Calculated properties

Formula, Symmetry, Method, Result
Al2La4O9, P2_1/c, r2SCAN meta-GGA, electron density of states mass 0.63 m_e; effective density of conduction states at 300 K 1.3e+19 per cm³; distance to the next conduction band 0.41 eV; hole mass 13 m_e; hole density of states mass 15 m_e; effective density of valence states at 300 K 1.5e+21 per cm³
LaPdPt2Ga2, P-3m1, r2SCAN meta-GGA, mean Bader basin volume (La) 21.2 Å³; mean Bader basin volume (Pd) 16.6 Å³; mean Bader basin volume (Pt) 24.1 Å³; mean Bader basin volume (Ga) 13.3 Å³